With RPBE//r2SCAN+rVV10, we obtain for the removal of one surface atom as ZrCl(g) on initially bare ZrN(100), after replacing 2.4 N per nm² by 3 Cl each (0.84 nm² cell) (remark: not checked against measurements; an upper bound) a removal energy of the most easily removed site found, with surface species providing any ligands of 6.39 eV.

With G0W0@ωB97X-D3(BJ)//ωB97X-D3(BJ), we obtain for gaseous SiH2(SiMe3) (name: dihydrido(trimethylsilyl)silicon) (remark: not checked against measurements) a negative of the energy of occupied level 1 relative to vacuum, counted from the highest, degenerate levels grouped of 7.9 eV, a negative of the energy of occupied level 2 relative to vacuum, counted from the highest, degenerate levels grouped of 10.0 eV, a negative of the energy of occupied level 3 relative to vacuum, counted from the highest, degenerate levels grouped of 10.3 eV, a negative of the energy of occupied level 4 relative to vacuum, counted from the highest, degenerate levels grouped of 11.1 eV, a negative of the energy of occupied level 5 relative to vacuum, counted from the highest, degenerate levels grouped of 12.3 eV and a negative of the energy of occupied level 6 relative to vacuum, counted from the highest, degenerate levels grouped of 13.8 eV.